First-principles data

Q: What does r²SCAN give for the point defect Sn_Pt in L12 PtCu3 (on 1 of 8 sublattice sites)?
A: The DOS within ~0.4 eV of EF is 0.283 states/eV per atom.

Q: What does HSE06 give for Y2FePt3Ge4 (P-4m2, #115)?
A: The DOS within ~0.4 eV of EF is 0.335 states/eV per atom.